Within PBE, In6GaAs7 (R3m) (+0.5% biaxial strain in the (0001) plane) is found to have a strain energy E_s of 0.441 meV per atom and an avg. in-plane stress (+ = tension) of 0.512 GPa. Within BLYP+D3, indium gallium antimonide (InGaSb2) (P3m1) is found to have a lowest Γ-point phonon frequency excluding acoustic modes (imaginary reported as negative) of 34.34 1/cm. Within PBEsol, thallium monotelluride (I4/mcm) (remark: doubtful) is found to have a density of states N(E) averaged over approximately E_F ± 0.4 eV of 0.266 states/eV per atom. Within PBE, Hf2O8SiZr (Pmm2) (in the unit cell of Hf2ZrTiO8) is found to have a theoretical band gap of 1.28 eV.